ferroelectric orthorhombic hafnia, Ru interstitial defect, with the pure elements as reservoirs / rev-vdW-DF2 with HSE06 band edges (remark: a lower state may be missing; not checked against measurements) / defect formation energy at mid-gap 5.66 eV / ground-state defect charge for E_F − E_V = E_g/2 2 e
wurtzite Al0.83Sc0.17N with In on 16.7% of the cation sites, stress-free, one quasi-random Al32Sc8In8N48 cell / r2SCAN+rVV10 / longitudinal bulk acoustic wave velocity along the c axis, open circuit 8.66 km/s
SiH₃I(ads) → SiH₃(ads) + I(ads) on TiSi₂(111) (C54 phase, Si termination, Si precoverage 15.4 nm⁻²), 1.36 nm² cell / r2SCAN+rVV10//rev-vdW-DF2 (remark: not checked against measurements; the surface itself rearranges; the layer rearranges into a lower form than its reference; the layer is metastable) / Δ_rE for separately adsorbed species -1.65 eV
ordered Hf₀.₅Zr₀.₅O₂ (Pc), Ti on the Hf site, polar orthorhombic phase, Hf and Zr in alternate (001) planes, charge +1, spin 1/2, about C1 symmetry, nucleus: Hf with 7 O at 2.02 to 2.52 Å, 4.66 Å from the atom with the most spin / HSE (remark: hardly checked against measurements for such a metal; a lower, rearranged state exists; the isotropic part lacks core polarization) / smallest-magnitude principal value of the ¹⁷⁷Hf hyperfine tensor -0.45 MHz / ¹⁷⁷Hf A-tensor eigenvalue of intermediate magnitude -3.53 MHz / largest-magnitude principal value of the ¹⁷⁷Hf hyperfine tensor -3.62 MHz
clean Si(001)-2×1, reaction 2 As (top layer) → As2(g) + a dimer vacancy (desorption of a group V dimer) at the two atoms of one dimer (bare As and bare As), 2.36 nm² cell / HSE06-D3(BJ)//r2SCAN+rVV10 (remark: not checked against measurements; its electronic state is in doubt) / reaction energy to the separated products 5.95 eV
an O vacancy holding one H in amorphous In-Zn oxide (In:Zn = 5:1), mean over 3 sites with 4 In around the site / HSE (remark: a learned potential made the glass; not checked against measurements; the RPA puts such levels lower in energy; leaves out sites that trap nothing; some of its traps are shallow in r2SCAN, and may ionise in a larger cell) / transition level ε(+1/-1) measured down from the CBM -0.85 eV / trap depth below E_C of the (+1/-1) level, after any downhill migration hop in each charge state -1.15 eV
gas-phase reaction Te(NiPr2)2 → Te(NiPr2) + NiPr2 / a collision-limit estimate on r2SCAN-D4//PBE0-D3(BJ) (remark: not checked against measurements) / common logarithm of an upper bound on the high-pressure-limit rate constant in s⁻¹ at 200 °C 6.0 / common logarithm of an upper bound on the high-pressure-limit rate constant in s⁻¹ at 300 °C 8.6 / common logarithm of an upper bound on the high-pressure-limit rate constant in s⁻¹ at 400 °C 10.4
OH-terminated amorphous SiO₂ (4.1 OH nm⁻²), Al atom (bonded to 3 C, and to O of the surface) of intact adsorbed AlEt3, coverage 0.69 per nm² / HSE06 ΔSCF on r2SCAN+rVV10 geometries (remark: its lab check passed, but had no case like this; one small patch, and a learned potential made the glass; the surface is metastable, as it has a lower form; its calibration, in a metal, may not carry over; at best metastable, as a reacted form is lower) / BE(Al 2p3/2) relative to E_vac of the surface prior to adsorption (single-line experimental calibration) 77.64 eV
gaseous Ga(iPr)3, name: triisopropylgallium / ωB97M-V//ωB97X-D3(BJ) / C 2p weight in the hole orbital created by vertical ionization 65 % / H 1s weight in the hole orbital created by vertical ionization 16 % / Ga 4p weight in the hole orbital created by vertical ionization 13 % / r_rms of the orbital vacated on vertical ionisation 2.2 Å
a-InGaZnO₄ cooled at a rate of 270 × 10¹² K/s, O atom (bonded to 2 In and 1 Zn; 2.28 Å from the defect) at an O vacancy holding one H (charge +1; as H on metal; the missing O was bonded to 1 In and 3 Zn; nearest metals Zn at 1.9 Å, Zn at 2.3 Å, In at 2.6 Å, Zn at 2.9 Å and Ga at 3.2 Å) / LAK on r2SCAN geometries (remark: such values missed their lab check; a learned potential made the glass; includes a lasting rearrangement of the glass) / C_Q(¹⁷O) 5.20 MHz
interstitial Cl in a non-crystalline In-Ga-Zn mixed oxide (In:Ga:Zn = 10:1:1 by moles of metal), at a site where it rests at charge -1 as a chloride ion, with Cl bonded to In at 2.59 Å, In at 2.82 Å, In at 2.86 Å, In at 2.91 Å, Fermi level at the conduction band minimum, against ½Cl2 / HISS (remark: a learned potential made the glass; not checked against measurements; one site in one model) / formation energy at charge -1 -0.34 eV
CH₃N(CH₂)CH₂ adsorbate on RuAl(100), Al-terminated / rev-vdW-DF2 / shortest C–Al bond length between adsorbate and surface 2.07 Å / shortest N–Al bond length between adsorbate and surface 2.05 Å / largest C-N bond length inside the adsorbate 1.53 Å
antipolar Hf₀.₅Zr₀.₅O₂, orthorhombic, SG 61 (Pbca), clamped to the polar phase's (111) plane at -1% biaxial strain, in its own lowest orientation, one quasi-random Hf16Zr16O64 cell / r²SCAN (remark: not checked against measurements) / shortest lattice parameter of the pseudocubic cell 5.015 Å / intermediate pseudocubic lattice parameter 5.063 Å / longest cell edge in the pseudocubic setting 5.234 Å
baddeleyite-type (P21/c) ZrO₂ with Sc substituting 6.25% of the cations, dopant-compensating vacancies on 1.56% of the O sites and additional uncompensated vacancies on 3.12% of the O sites, stress-free, one quasi-random Zr30Sc2O61 cell / r2SCAN+rVV10 / effective coordination number around Sc 6.3 / average bond length of Sc 2.128 Å / effective coordination number around Zr 6.4 / average bond length of Zr 2.137 Å / effective coordination number around O 3.4 / average bond length of O 2.137 Å
cubic diamond (carbon), substitutional S impurity, charge +1, 1 unpaired electron / HSE (remark: from a small supercell, whose images affect the defect strongly; the force constants are rough) / S–C stretching force constant for the 3 nearest C neighbors 20.4 eV/Å² / bond-stretching force constant k between S and its 4th closest C atom 11.8 eV/Å²
atomic H on the Si-terminated MnP-type RhSi(011) surface, axes b < a < c, 1.3 H atoms/nm², most stable site / rev-vdW-DF2 / frozen-host frequency of the lowest-lying of the three vibrational modes of the hydrogen atom 466 cm^-1 / middle of the three vibrational frequencies of H (host atoms fixed) 875 cm^-1 / frozen-host frequency of the hardest of the three vibrational modes of the hydrogen atom 1318 cm^-1